Calculations on Sr2LuInTe4 [P2/m, monoclinic] (1 GPa) with HSE06 yield a theoretical minimum direct band gap of 0.934 eV. With BLYP, we obtain for TiNi6Pb [P4/mmm, tetragonal] (in the TiNi6Ge lattice) a density of states within about 0.2 eV of the Fermi energy of 0.361 states/eV per atom.